First-principles data

SrBi$_2$O$_6$ (space group P$\bar{3}$1m), (0001) surface plane by the study of adsorption in HSE06 (starting from r²SCAN's structures) (remark: at this coverage) → adsorption energy of OH by HSE06 2.59 eV
KNaGdTaO$_5$ (space group P4/nmm), (001) surface plane by the study of adsorption in HSE06 (starting from r²SCAN's structures) → adsorption energy of OH by HSE06 2.28 eV
Ho$_2$Ni$_2$Bi (space group Cmmm), (010) surface plane by the study of adsorption in HSE06 (starting from r²SCAN's structures) → adsorption energy of OH by HSE06 -1.69 eV, adsorption energy of Cl by HSE06 -2.15 eV, adsorption energy of Cl less that of OH by HSE06 -0.461 eV
scandium molybdate (space group Pbcn), (010) surface plane by the study of adsorption in HSE06 (starting from r²SCAN's structures) → adsorption energy of OH by HSE06 2.72 eV
CaZn$_{11}$ (space group I4$_1$/amd), (210) surface plane by the study of adsorption in HSE06 (starting from r²SCAN's structures) → adsorption energy of OH by HSE06 -0.95 eV, adsorption energy of Cl by HSE06 -1.72 eV, adsorption energy of Cl less that of OH by HSE06 -0.765 eV
YAu$_2$Al$_3$ (space group C2/m), (11$\bar{3}$) surface plane by the study of adsorption in HSE06 (starting from r²SCAN's structures) → adsorption energy of OH by HSE06 -1.49 eV, adsorption energy of Cl by HSE06 -1.78 eV, adsorption energy of Cl less that of OH by HSE06 -0.287 eV
Al2TeO6 (space group P42/mnm), (101) surface by the study of adsorption in HSE06 (starting from r²SCAN's structures) → adsorption energy of OH by HSE06 1.94 eV
inverse spinel Zn2SnO4 (space group Imma), (101) surface by the study of adsorption in HSE06 (starting from r²SCAN's structures) → adsorption energy of OH by HSE06 1.23 eV
GaV$_3$O$_9$ (space group C2/c), (100) surface plane by the study of adsorption in HSE06 (starting from r²SCAN's structures) → adsorption energy of OH by HSE06 1.35 eV
Dy$_2$Mo$_3$O$_{12}$ (space group P$\bar{4}$2$_1$m), (001) surface plane, slab: large by the study of adsorption in HSE06 (starting from r²SCAN's structures) → adsorption energy of OH by HSE06 2.27 eV
BaGd$_2$ZnO$_5$ (space group Pnma), (011) surface plane by the study of adsorption in HSE06 (starting from r²SCAN's structures) → adsorption energy of OH by HSE06 0.54 eV
tetragonal BTO, (110) surface plane by the study of adsorption in HSE06 (starting from r²SCAN's structures) → adsorption energy of OH by HSE06 1.00 eV
Ba$_6$Lu$_2$W$_3$O$_{18}$ (space group R$\bar{3}$m), (0001) surface plane by the study of adsorption in HSE06 (starting from r²SCAN's structures) → adsorption energy of OH by HSE06 2.35 eV
double perovskite lanthanum magnesium titanate, (010) surface plane by the study of adsorption in HSE06 (starting from r²SCAN's structures) → adsorption energy of OH by HSE06 1.21 eV
smirnite (Bi$_2$O$_2$(TeO$_3$)), (100) surface plane by the study of adsorption in HSE06 (starting from r²SCAN's structures) → adsorption energy of OH by HSE06 2.13 eV
lanthanum scandate (space group R$\bar{3}$c), (10$\bar{1}$4) surface plane by the study of adsorption in HSE06 (starting from r²SCAN's structures) → adsorption energy of OH by HSE06 1.29 eV